DFT results

* triclinic HfZr₃Nb (space group P1̄): DFT (r2SCAN) partial DOS of Hf 5d states at E_F per eV and Hf atom 0.94, partial DOS of Zr 4d states at E_F per eV and Zr atom 1.01, partial DOS of Nb 4d states at E_F per eV and Nb atom 1.17